The Na_i–C_Si pair in diamond cubic Si (net spin 0 μB at charge +1 and 1 μB at charge 0) was studied in r²SCAN (remark: a lower electronic state was found; one charge is never the lowest (negative U); the pair isn't bound at some charges; from an extrapolated curve; such values missed their lab check), where its relaxation energy (charge 0, from the geometry of charge +1) equals 0.35 eV.

Within RPBE//rev-vdW-DF2, adsorbed CH3CH2O on Mo(110) with preadsorbed I at 5.3 atoms/nm² (1.12 nm² cell) (remark: the same calculation in rev-vdW-DF2 missed its lab check on clean surfaces; the layer rearranges into a higher form than its reference, and a lower one may exist) is found to have a formation energy (against CH4(g), H2O(g) and H2(g)) of 1.98 eV and a change in adsorption energy from the clean surface (positive if weaker) of 1.01 eV.